Q: What does derived from HSE06 and from r2SCAN's bands fitted to HSE06's (with spin-orbit coupling) give for hexagonal YHPo (P-6m2) (temperature: 300, bands: hse06, carriers: holes, doping: 19)?
A: The theoretical electronic band gap E_g with SOC included is 1.49 eV.

Q: What does r2SCAN+rVV10 give for rhombohedral CrGeTe3 (R-3)?
A: The theoretical E_g is 0.59 eV.
In the lab, it shows a band gap of 0.6 eV (indirect, approximate).

Task: estimate the r2SCAN meta-GGA result for ThFe4P12 (Im-3) (remark: without LO-TO splitting).
Answer: highest-frequency Γ mode without LO–TO splitting 430 cm-1

Task: estimate the r2SCAN meta-GGA result for hexagonal ZrNiAl (P-62m).
Answer: total magnetic moment per atom 0.00 Bohr magnetons per atom

Task: estimate the r2SCAN meta-GGA result for tetragonal Sr2AlSbO6 (I4/m).
Answer: atomic volume 11.7 A^3/atom

Task: estimate the r2SCAN+rVV10 result for tetragonal Na3PO4 (I-42m).
Answer: ε_s 4.7

Q: What does r2SCAN+rVV10 give for trigonal In2Te (P-3m1)?
A: The atomic volume is 34.4 A^3/atom.

Q: What does HSE06 hybrid DFT give for monoclinic W3O6(BO3)2 (Cm)?
A: The theoretical minimum direct band gap is 3.83 eV.

Q: What does r2SCAN meta-GGA give for ZrZnAl2 (P42/mmc)?
A: The ρ is 5.23 g/cm³, the E_compound − E_competing phases is -15 meV per atom, the cohesive energy of the solid is 4.10 eV per atom and the DOS at the Fermi level is 0.24 per eV per atom.

Task: estimate the HSE06 hybrid DFT result for tetragonal KCd4As3 (P4/mmm).
Answer: theoretical E_g 0.51 eV

Task: estimate the r2SCAN meta-GGA result for tetragonal InTiTaO6 (P42nm).
Answer: E_compound − E_competing phases 44 meV per atom

Q: What does the Bethe-Salpeter equation (on r2SCAN's bands) give for AlSi2O5(OH) (P-1) (gap: G0W0)?
A: The BSE binding energy of the lowest singlet exciton is 1.055 eV, the energy of the first bright exciton relative to the lowest singlet exciton is 0.000 meV, the energy spacing from the lowest singlet exciton (S_1) to the first nondark one is 0.000 meV, the total oscillator strength f_tot of the first bright exciton is 0.52 per nm³, the f_osc (first bright exciton, optimal polarization) is 1.6 per nm³ and the ΔE_ST is 272.7 meV.

Q: What does DFT (PBEsol) give for 1T-NiTe2 (P-3m1)?
A: The total magnetic moment per atom is 0.00 Bohr magnetons per atom.

Task: estimate the r2SCAN+rVV10 result for tetragonal Mo2Se (P4/nmm).
Answer: total magnetic moment per atom 0.00 Bohr magnetons per atom

Task: estimate the r2SCAN, of the electrons alone result for B3 BeTe.
Answer: refractive index n 2.623 and linear birefringence 0.000
Experimentally, BeTe (F-43m) has a refractive index of 2.65 (at 589 nm).

Task: estimate the r2SCAN+rVV10 result for LiMgI (Cmcm).
Answer: ρ 3.21 g/cm³, cohesive energy of the solid 2.37 eV per atom and DOS at the Fermi level 0.208 per eV per atom

Task: estimate the DD-RSH-CAM with spin-orbit coupling result for Ba2ZnF6 (Fm-3m).
Answer: theoretical DD-RSH-CAM direct–fundamental gap difference E_g,dir − E_g 0.00 eV

Q: What does DFT (PBEsol) give for sulvanite-type Cu3NbS4?
A: The average phonon linewidth-to-frequency ratio at 300 K from the Boltzmann transport equation with PBEsol is 2.1 %, the lattice thermal conductivity along the least conductive direction at 300 K (BTE, PBEsol) is 5.33 W m-1 K-1, the ratio of κ_ph in the most conductive direction to that in the least conductive (300 K, Boltzmann equation, PBEsol) is 1.00, the largest principal value of the PBEsol BTE lattice thermal conductivity tensor at 300 K is 5.33 W m-1 K-1, the thermal-conductivity-weighted median phonon mean free path Λ_50 at 300 K (Boltzmann transport, PBEsol) is 54.5 nm and the directionally averaged isotopically pure lattice thermal conductivity κ_lat at 300 K from the Boltzmann transport equation with the PBEsol functional is 5.38 W m-1 K-1.

Q: What does r2SCAN meta-GGA give for SrZnAl (Pnma)?
A: The width of the energy window where the principal components of Re ε differ in sign is 0.00 eV, the C* is 10, the CIELAB lightness is 83, the a* is -4, the colour coordinate b* is 9 and the minimum plasma frequency over polarization directions is 2.83 eV.

Q: What does r2SCAN meta-GGA give for Sb2O3 (R3m)?
A: The total magnetic moment per atom is 0.00 Bohr magnetons per atom.

Q: What does r2SCAN+rVV10 give for tetragonal NaTl2NbTe4 (I-42m)?
A: The ρ is 6.33 g/cm³, the E_compound − E_competing phases is 45 meV per atom and the cohesive energy of the solid is 3.34 eV per atom.

Task: estimate the r2SCAN+rVV10 result for monoclinic Sn5S2Br6 (C2/m).
Answer: theoretical E_g 1.60 eV

Task: estimate the r2SCAN meta-GGA result for α-BaZr(PO4)2.
Answer: bulk modulus B 61 GPa

Task: estimate the DFT (PBE) result for trigonal Cs2AuC6 (P-3m1) (wavelength: 633, thickness: 10).
Answer: minimum plasma frequency over polarization directions 0.70 eV, spectral width of the transparent region above the lowest plasmon frequency 0.78 eV, optical reflectivity at a wavelength of 633 nm 3 %, localised surface plasmon Q factor (−ε_1/ε_2) for 633 nm light 0.00, CIELAB lightness 38 and a* -4